Simulation summary

[PBE0-D3(BJ)] the gas-phase reaction Si(SiH3)Cl3 → SiCl3 + SiH3: Si-Si distance to the leaving ligand in the reactant = 2.330 Å, Σ(Wiberg-Mayer bond orders) to the leaving ligand = 0.91, compliance-based force constant of the bond that breaks = 175 N/m, Bader charge of the leaving ligand in the reactant = 0.51 e, D_e (frozen fragment geometries) = 321 kJ/mol
[PBE0-D3(BJ)] the gas-phase reaction SiH3(SiCl3) → SiH3 + SiCl3: Si-Si distance to the leaving ligand in the reactant = 2.329 Å, Σ(Wiberg-Mayer bond orders) to the leaving ligand = 0.91, compliance-based force constant of the bond that breaks = 176 N/m, Bader charge of the leaving ligand in the reactant = -0.51 e, D_e (frozen fragment geometries) = 321 kJ/mol
[PBE0-D3(BJ)] gas-phase reaction SiMe3(SiCl3) → SiMe3 + SiCl3: Si-Si distance to the leaving ligand in the reactant = 2.339 Å, Σ(Wiberg-Mayer bond orders) to the leaving ligand = 0.85, compliance-based force constant of the bond that breaks = 168 N/m, Bader charge of the leaving ligand in the reactant = -0.60 e, D_e (frozen fragment geometries) = 345 kJ/mol